Simulation summary

According to r²SCAN, Al<sub>2</sub>PtTi (P4/mmm) has a volume per atom of 15.2 Å3/atom.